Computed values

RPBE gives a neutral N-site vacancy in anti-NiAs-type niobium nitride (supercell of 36 atoms) a density of states N(E) averaged over approximately E_F ± 0.4 eV of 0.290 states/eV per atom.
DFT (PBE) gives L12 Cu3Au(111) (film thickness 4.3 Å) a work function Φ of 4.62 eV.
DFT-LDA gives monoclinic NiPtRu2(010) (space group Cm) (film thickness 4.0 Å) a density of states N(E) averaged over approximately E_F ± 0.2 eV of 1.784 states/eV per atom.
DFT (PBEsol) predicts that a neutral S-site vacancy in a sheet of tungsten disulfide (supercell of 36 atoms) has an ionization potential (IP) of 5.77 eV.
DFT (PBE) gives hexagonal iron monoantimonide (space group P63/mmc) a mean atomic volume of 17.7 A^3/atom.
r2SCAN meta-GGA predicts that a neutral K-site vacancy in orthorhombic AuNa2KO2 (space group Pnnm) (supercell of 24 atoms) has a maximum site-projected spin moment of 0.134 μB.
Experimentally, NiSi (Pnma) has a work function of 4.82 eV. DFT (PBE) predicts that the (001) surface of MnP-type NiSi (space group Pnma) (11.2 Å film) has a work function Φ of 4.46 eV.
DFT-LDA predicts that a film, in (11-20) orientation, of ZnCdO2 (thickness ≈ 8 Å, indices referred to the ordered cell, Sn substituted for the outermost Cd) has an ionization potential (IP) of 5.63 eV.
DFT (PBE) gives MoRu3 (space group P63/mmc) a density of states N(E) averaged over approximately E_F ± 0.2 eV of 0.981 states/eV per atom.
PET-OMat-S (machine-learned potential) predicts that cubic Cd3Nb(111) (space group Pm-3m) (film thickness 4.9 Å) has a surface energy γ of 1.01 J/m2.
SCAN predicts that tetragonal GaAlAs2 (space group P4/mmm) (remark: doubtful: it includes the strain energy of another functional's geometry) has an E_f of -0.11 eV per atom.
DFT-LDA predicts that monoclinic TiZrSi2 (space group P21/m) has a density of states N(E) averaged over approximately E_F ± 0.2 eV of 0.293 states/eV per atom.
r2SCAN meta-GGA gives cubic LiNaSiH6(110) (space group F-43m) (film thickness 10.0 Å) a CBM depth below vacuum of 2.62 eV.
r2SCAN meta-GGA gives a neutral O interstitial in orthorhombic NbTaCN (space group Pmm2) (supercell of 32 atoms) a density of states N(E) averaged over approximately E_F ± 0.4 eV of 0.426 states/eV per atom.
DFT (PBE) predicts that Sb on the Ta site in a sheet of WTaSe4 (1 out of 6) has an a-axis length of 3.409 Å, a lattice constant b of 5.946 Å, a thickness d from the bottommost to the topmost atom of 3.449 Å, a doped-site bond distance d_avg, averaged over the 6 nearest neighbours of 2.750 Å and an areal strain based on area per atom of 0.932 %.
HSE06@PBE predicts that a two-dimensional crystal of monoclinic ZrHf2Se6 (space group C2/m) (number of layers: 2) has a theoretical bandgap of 1.13 eV.